Formula  Symmetry  System  Functional  Remark  Result
MoCo2Al  P4/mmm  -  EAM (force field)  doubtful: it relaxed to a cell whose proportions differ from the given one's by over 8%; without LO-TO splitting  highest optical phonon frequency at Γ 282 cm^-1
Mg2NbAs3  Cmc21  -  DFT (r2SCAN)  -  formation energy per atom -0.47 eV/atom
Ti5Ru4Ga  #123  Ru(Ga)^×, 40-atom cell, from the pure elements  DFT-PBEsol  -  defect formation enthalpy ΔH_f -0.63 eV
MgZn2Te3 (110) surface  #20  5.9 Å film  AM05  -  electron affinity 3.32 eV
HfNb3O6  R-3  Lu substituting for Hf, 1 in 4  DFT (r2SCAN)  -  a 8.203 angstrom; unit-cell parameter c 14.46 angstrom; average bond length at the dopant site (6 nearest neighbors) 2.185 angstrom; volume change per atom 0.622 %
Hf2MnCo3  #166  Va(Mn)^×, 24-atom cell  DFT-PBEsol  -  N(E) within ~0.4 eV of E_F 1.123 states/eV per atom; spin polarization near the Fermi level 1.97 %; M_tot per cell 6.751 μ_B; highest spin moment of any atom 1.738 μ_B
CoNiCuAl2  #156  Va(Cu)^×, 30-atom cell  DFT (r2SCAN)  -  N(E) within ~0.4 eV of E_F 0.590 states/eV per atom
MgZn2-type KAg2 (10-10) surface  -  14.9 Å film  DFT (r2SCAN)  -  vacuum work function 2.32 eV
Hg2Zn6S5Se3  #160  Se(S)^× (site 1 of 5), 48-atom cell  DFT-PBEsol  -  calculated HOMO-LUMO energy gap ΔE_HL 0.027 eV
ordered Ta0.75Nb0.25Co3  #187  Va(Ta)^× (site 1 of 2), 48-atom cell  r²SCAN+rVV10  -  N(E) within ~0.4 eV of E_F 0.690 states/eV per atom; spin polarization near the Fermi level -55.24 %; M_tot per cell 28.9 μ_B; highest spin moment of any atom 1.504 μ_B
Sc4NiCu2Ga  R-3m  (11-20) surface, 11.4 Å film  r²SCAN-L  -  vacuum work function 3.60 eV
YInSeS2  #8  -  r²SCAN+D3(BJ)  -  alloy formation enthalpy from the P3m1 parent compounds YInSe3 and YInS3 30.64 meV atom⁻¹